DFT results

a free-standing (110) film of 6 cation layers cut from rutile (P42/mnm) TiO2, 2×1 cell, bare, doped with 2 Sc for Ti and 1 O vacancy per 38 Å² cell, dopants in the outermost cation layer
functional: one-shot HSE06 on r2SCAN+rVV10 orbitals and geometries
remark: the same calculation in r2SCAN+rVV10 missed its lab check
E_seg, energy with the dopants at the segregated site minus that with them at the film center: -0.268 eV per Sc

isolated slab with 6 metal-atom layers built from bulk P42/nmc Hf0.5Zr0.5O2 in the (101) orientation, Miller indices for a 3.6 × 3.6 × 5.2 Å cell, alternating Hf and Zr planes, unpassivated, 2 Sc_Hf + 1 V_O per 45 Å² cell, dopants in the surface cation layer
functional: r2SCAN on r2SCAN+rVV10 geometries
remark: the same calculation in r2SCAN+rVV10 missed its lab check; the doped film is only metastable; the doped film is only metastable with the dopants in the middle; includes a rearrangement of a face with the dopants in the middle
E_seg, energy with the dopants at the segregated site minus that with them at the film center: -0.492 eV per Sc

freestanding ZrO2 membrane with (-111) faces and 6 cation layers, derived from the monoclinic P21/c polymorph, clean surfaces, 2 Sc substituting for Zr and 1 O vacancy per 44 Å² cell, dopants in the subsurface (second) cation layer
functional: r2SCAN+rVV10
remark: this method missed its lab check; includes a move of the O vacancy to the surface
E_seg, energy with the dopants at the segregated site minus that with them at the film center: -0.366 eV per Sc

freestanding corundum-type Al2O3 (α phase, R-3c) nanosheet with (0001) faces and a thickness of 7 cation layers, p(2×2), bare surfaces, 1 Sc_Al per 78 Å² cell in the first subsurface cation layer, hkl on a = 4.8, b = 4.8, c = 13.0 Å
functional: LDA on r2SCAN+rVV10 geometries
remark: the same calculation in r2SCAN+rVV10 missed its lab check
E_seg, energy with the dopants at the segregated site minus that with them at the film center: -0.055 eV per Sc